{"formula": "TaV2MoO6", "sg": "R3, no. 146", "xc": "HSE", "remark": "doubtful", "volume per atom [Å^3/atom]": 11.2}
{"formula": "chalcopyrite ZnSiP2", "xc": "HSE", "volume per atom [Å^3/atom]": 19.1}
{"formula": "AlBN2", "sg": "P3m1", "case": "at 6 GPa", "xc": "r²SCAN", "cell length a [Å]": 2.834, "c lattice constant [Å]": 4.621, "density [g/cc]": 3.399, "mean nearest-neighbor separation [Å]": 1.632, "shortest B nearest-neighbour distance [Å]": 1.511, "longest B–neighbour distance in the first coordination sphere [Å]": 1.511}
{"formula": "Cu3AgCl4", "sg": "I-42m, no. 121", "case": "+1.6% biaxial strain in the (001) plane, other dimensions held", "xc": "TASK", "calculated smallest direct gap [eV]": 1.480}